First-principles data

| compound | space group | case | method | remark | result |
|---|---|---|---|---|---|
| tetragonal beryllium manganese sulfide BeMnS₂ | I-42d | at 4.5 GPa | r2SCAN | doubtful: two programs disagree under PBEsol | effective mass of electrons 1.60 m₀ |
| monoclinic rubidium potassium lithium phosphide RbKLiP | P2₁/m | - | SevenNet-l3i5 (machine-learned potential) | - | cell volume per atom 31.2 Å³ per atom |
| HfZrTaTe6 | Cm | - | r2SCAN+D3(BJ) | - | theoretical E_gap 0.00 eV |
| tetragonal MnIr₃ intermetallic | I4/mmm | 120° spin spiral | LDA | - | average DOS within approximately ±0.4 eV of the Fermi level 0.955 states/eV per atom; maximum local spin moment 1.833 Bohr magnetons |
| UAu2Sn | R-3m | - | LDA | - | theoretical E_gap 0.00 eV |
| Xe | P63/mmc | -2.4% biaxial strain in the (0001) plane | HSE06+D3 | - | cell volume per atom 69.6 Å³ per atom |
| rhombohedral Sc₂S₂Se | R-3m | - | HSE06+D3(BJ) | - | effective mass of electrons 0.67 m₀ |
| SrNbPS2 | P4/mmm | - | PBEsol | - | formation energy -1.06 eV atom⁻¹ |